Calculated properties

BaLaAgSe2S in Cmcm, Se on S's site, in the growth that favours it most; r2SCAN+rVV10 with HSE06 band edges; defect formation energy at mid-gap: -0.02 eV
Hg2(AsO4)F in C2/c, As vacancy, in equilibrium with the phases into which the crystal would decompose; r2SCAN with HSE06 band edges (remark: further charges may be stable); defect formation energy at mid-gap: 3.80 eV